* HfNi2As2 (P-3m1): vdW-DF3-opt2 mean atomic volume 15.9 Å³ per atom
* RhBaSi3 (I4mm, #107): r²SCAN+SOC mean atomic volume 19.4 Å³ per atom